DFT results

[PBEsol] SiSn (F-43m) (remark: doubtful: it includes the strain energy of another functional's geometry): ΔE relative to P-3m1 = -94.11 meV/atom